a regular Si-Si bond with added NH near the interface of SiO2 on Si(001) (model 3), 1.6 Å into the Si from interface 1; HISS (remark: one site in one model; shallow levels aren't counted; a lower structure may be missing); stable charge across the gap of Si: 0.00 e